First-principles data

We ran rVV10 on H5NCl2 (#44) (under 2 GPa pressure) and found that its calculated E_gap is 5.37 eV. When Zn6YSb (#123) is calculated with r2SCAN, the calculated E_gap is 0.00 eV. When GaO (#44) is calculated with vdW-DF2, the calculated E_gap is 0.79 eV. We ran r2SCAN on Al2GaInP4 (#38) and found that its calculated E_gap is 1.72 eV.